DFT-PBEsol run on CaBi2O4 (C2/m), (110) surface, 13.3 Å film finished: ionization energy = 5.57 eV